- Ru(0001) surface with adsorbed Ru(cyclo[CH2CHCHCHCHCH])(C6H6): rev-vdW-DF2 nearest-neighbor distance from adsorbate Ru to surface Ru 2.34 Å, smallest bond length between C of the adsorbate and Ru of the surface 2.13 Å, maximum C–C bond distance in the adsorbate 1.53 Å, max. Ru-C bond length (adsorbate) 2.52 Å